DFT results

BEEF-vdW on rev-vdW-DF2 geometries gives an ordered monolayer of the carboxylic acid C12H24O2 (R-COOH → RCOO* + ½ H2, R = undecyl) on clean copper (100) surface (5.26 molecules per nm², 2 per cell) (remark: not checked against measurements) a reaction energy per molecule relative to the uncoated surface and gas-phase molecules (negative = favorable) of -1.23 eV and a work function Φ of the uncoated substrate of 4.74 eV. BEEF-vdW on rev-vdW-DF2 geometries predicts that an ordered monolayer of the carboxylic acid C13H10O2 (R-COOH → RCOO* + H*, R = biphenyl-4-yl, H* on a surface anion) on bare monoclinic HfO<sub>2</sub>(-111) substrate (4.58 molecules per nm², 2 per cell) (remark: not checked against measurements) has a reaction energy per molecule relative to the uncoated surface and gas-phase molecules (negative = favorable) of -2.12 eV. rev-vdW-DF2 predicts that an ordered monolayer of the amine C12H27N (R-NH2 → RNH2*, R = dodecyl) on bare Ru(0001) (4.54 molecules per nm², 2 per cell) (remark: not checked against measurements) has a reaction energy per molecule relative to the uncoated surface and gas-phase molecules (negative = favorable) of -1.98 eV, a grafting energy per unit area from the vapour onto the ungrafted surface (negative = favourable) of -9.0 eV/nm² and a work function Φ of the uncoated substrate of 5.34 eV. optB88-vdW on rev-vdW-DF2 geometries gives an ordered monolayer of the alcohol C4H10O (R-OH → RO* + ½ H2, R = butyl) on clean tungsten (110) surface (4.04 molecules per nm², 2 per cell) (remark: not checked against measurements) a reaction energy per molecule relative to the uncoated surface and gas-phase molecules (negative = favorable) of -1.98 eV. r2SCAN+rVV10 on rev-vdW-DF2 geometries gives an ordered monolayer of the carboxylic acid C11H5F17O2 (R-COOH → RCOO* + H*, R = 1H,1H,2H,2H-perfluorodecyl, H* on a surface anion) on pristine (101) face of TiO<sub>2</sub> in the anatase structure (3.45 molecules per nm², 2 per cell) (remark: not checked against measurements) a reaction energy per molecule relative to the uncoated surface and gas-phase molecules (negative = favorable) of -2.22 eV. r2SCAN+rVV10 on rev-vdW-DF2 geometries predicts that an ordered monolayer of the phosphonic acid C6H7O3P (R-PO(OH)2 → RPO3H* + ½ H2, R = phenyl) on clean molybdenum (110) surface (4.09 molecules per nm², 2 per cell) (remark: not checked against measurements) has a reaction energy per molecule relative to the uncoated surface and gas-phase molecules (negative = favorable) of -3.29 eV and a work function Φ of the uncoated substrate of 4.77 eV. r2SCAN+rVV10 on rev-vdW-DF2 geometries gives an ordered monolayer of the silanetriol C12H25F3O3Si (O-H* + R-Si(OH)3 → O-Si(OH)2R* + H2O, R = 12,12,12-trifluorododecyl) on α-cristobalite SiO<sub>2</sub>(101) surface with 4.9 single silanol groups per nm² (2.45 molecules per nm², 1 per cell) (remark: not checked against measurements; the silanes aren't cross-linked) a reaction energy per molecule relative to the uncoated surface and gas-phase molecules (negative = favorable) of -1.64 eV. optB88-vdW on rev-vdW-DF2 geometries predicts that an ordered monolayer of the amine C10H6F17N (R-NH2 → RNH2*, R = 1H,1H,2H,2H-perfluorodecyl) on bare α-Al2O3(0001) (2.56 molecules per nm², 1 per cell) (remark: not checked against measurements) has a reaction energy per molecule relative to the uncoated surface and gas-phase molecules (negative = favorable) of -3.00 eV. BEEF-vdW on rev-vdW-DF2 geometries gives an ordered monolayer of the alcohol C8H18O (R-OH → RO* + H*, R = octyl, H* on a surface anion) on bare monoclinic WO<sub>3</sub>(001) substrate (1.84 molecules per nm², 1 per cell) (remark: not checked against measurements; protons moved, so the layer isn't quite the equation's product) a reaction energy per molecule relative to the uncoated surface and gas-phase molecules (negative = favorable) of -1.30 eV. BEEF-vdW on rev-vdW-DF2 geometries gives an ordered monolayer of the amine C8H19N (R-NH2 → RNH2*, R = octyl) on clean cobalt (0001) surface (3.81 molecules per nm², 1 per cell) (remark: not checked against measurements) a reaction energy per molecule relative to the uncoated surface and gas-phase molecules (negative = favorable) of -0.77 eV and a work function Φ of the uncoated substrate of 5.14 eV. rev-vdW-DF2 gives an ordered monolayer of the phosphonic acid C12H11O3P (R-PO(OH)2 → RPO3H* + H*, R = biphenyl-4-yl, H* on a surface anion) on bare Cu2O(111) (3.23 molecules per nm², 1 per cell) (remark: not checked against measurements; a non-stoichiometric surface may be more stable; includes a rearrangement of the surface) a reaction energy per molecule relative to the uncoated surface and gas-phase molecules (negative = favorable) of -2.85 eV and a grafting energy per unit area from the vapour onto the ungrafted surface (negative = favourable) of -9.2 eV/nm².